Calculations on tetragonal GeVO₄ [No. 109] with HSE06 yield a calculated least direct gap of 2.92 eV and a calculated band gap with spin-orbit coupling of 2.87 eV. With r2SCANh, we obtain for rhombohedral KLuO₂ [No. 166] a calculated least direct gap of 5.24 eV, a calculated band gap with spin-orbit coupling of 5.13 eV, a density of 6.73 g/cm³ and an energy above competing phases of -168 meV/atom. Calculations on monoclinic AuGaSe₂ [No. 9] with HSE06 yield a calculated least direct gap of 2.01 eV. With HSE06, we obtain for orthorhombic CaHf₄N₆ [No. 63] a calculated least direct gap of 1.60 eV, a calculated band gap with spin-orbit coupling of 1.60 eV, a density of 9.99 g/cm³ and an energy above competing phases of -3 meV/atom.